hexagonal MgCdZnSe3(10-10) (P63mc), 10.8 Å thick | GAM | EA: 4.0 eV
monoclinic Ba2MgAl2As4(0 1 0) (C2/m), 4.0 Å thick | DFT-LDA | ionization potential (IP): 3.8 eV